{"compound": "Br1 Hg2 Sb3", "space_group": "No. 15", "method": "r2SCAN+rVV10", "net magnetization [μB per atom]": 0.0}
{"compound": "Ga1 Lu1 Se2", "space_group": "No. 160", "method": "r²SCAN", "net magnetization [μB per atom]": 0.0}
{"compound": "H3 Nb1 Y1 Zr1", "space_group": "No. 129", "method": "r²SCAN", "net magnetization [μB per atom]": 0.0}
{"compound": "Na5SiP3", "space_group": "C2/m", "method": "r²SCAN", "net magnetization [μB per atom]": 0.0}
{"compound": "Sn5 Sr1", "space_group": "No. 71", "method": "r²SCAN", "net magnetization [μB per atom]": 0.0}
{"compound": "Li1 O4 Si1 Sm1", "space_group": "No. 82", "method": "r²SCAN", "remark": "4f moments left out", "net magnetization [μB per atom]": 0.0}
{"compound": "Li2 O4 S1", "space_group": "No. 87", "method": "r2SCAN+rVV10", "net magnetization [μB per atom]": 0.0}
{"compound": "F4 Li2 Zn1", "space_group": "No. 12", "method": "r2SCAN+rVV10", "net magnetization [μB per atom]": 0.0}
{"compound": "Cu1 P2 Si2", "space_group": "No. 141", "method": "r²SCAN", "net magnetization [μB per atom]": 0.0}
{"compound": "Li2SbO(PO4)", "space_group": "P4/ncc", "method": "r²SCAN", "net magnetization [μB per atom]": 0.0}
{"compound": "Ge1 Hg3 Sr1", "space_group": "No. 123", "method": "r²SCAN", "net magnetization [μB per atom]": 0.0}
{"compound": "NdTiNbO6", "space_group": "Pna21", "method": "r²SCAN", "remark": "4f moments left out", "net magnetization [μB per atom]": 0.0}
{"compound": "CsAgCl2", "space_group": "Cmcm", "method": "r2SCAN+rVV10", "net magnetization [μB per atom]": 0.0}
{"compound": "laitakarite (Bi4Se3)", "method": "r²SCAN", "net magnetization [μB per atom]": 0.0}
{"compound": "Ca6 N2 Se1 Sn1", "space_group": "No. 123", "method": "HSE", "net magnetization [μB per atom]": 0.0}
{"compound": "CsLiAl2Sb2", "space_group": "P3m1", "method": "r²SCAN", "net magnetization [μB per atom]": 0.0}
{"compound": "Nb1 O5 Ta1", "space_group": "No. 2", "method": "r2SCAN+D4", "net magnetization [μB per atom]": 0.0}
{"compound": "K1 O6 Rb1 Ta2", "space_group": "No. 160", "method": "r²SCAN", "net magnetization [μB per atom]": 0.0}
{"compound": "Bi1 Lu5 Pd2", "space_group": "No. 140", "method": "r2SCAN+rVV10", "net magnetization [μB per atom]": 0.0}
{"compound": "Au1 Na1 O4 Sc2", "space_group": "No. 164", "method": "r2SCAN+rVV10", "net magnetization [μB per atom]": 0.0}
{"compound": "B2 Be1 C2", "space_group": "No. 57", "method": "r²SCAN", "net magnetization [μB per atom]": 0.0}
{"compound": "HoLu3", "space_group": "Pm-3m", "method": "r²SCAN", "remark": "4f moments left out; the magnetic order is undecided", "net magnetization [μB per atom]": 0.0}
{"compound": "inverse perovskite LiBaH3", "method": "rev-vdW-DF2", "net magnetization [μB per atom]": 0.0}
{"compound": "Ga1 In2 Ni3", "space_group": "No. 191", "method": "r2SCAN+rVV10", "net magnetization [μB per atom]": 0.0}
{"compound": "YZnPS", "space_group": "P3m1", "method": "r²SCAN", "net magnetization [μB per atom]": 0.0}
{"compound": "F2 Mo1 O4 Pb2", "space_group": "No. 41", "method": "r2SCAN+rVV10", "net magnetization [μB per atom]": 0.0}
{"compound": "Al2CO", "space_group": "Pmc21", "method": "r²SCAN", "net magnetization [μB per atom]": 0.0}
{"compound": "Cd1 Pd2 Sr2", "space_group": "No. 71", "method": "r2SCAN+rVV10", "net magnetization [μB per atom]": 0.0}
{"compound": "O9 Se1 Th1 V2", "space_group": "No. 57", "method": "r²SCAN", "net magnetization [μB per atom]": 0.0}
{"compound": "Au1 Ga4 Zn4", "space_group": "No. 139", "method": "r²SCAN", "net magnetization [μB per atom]": 0.0}
{"compound": "BiBeF5", "space_group": "P1", "method": "r2SCAN+rVV10", "net magnetization [μB per atom]": 0.0}
{"compound": "Hf2Ti2Cu", "space_group": "I4/mmm", "method": "r2SCAN+rVV10", "net magnetization [μB per atom]": 0.0}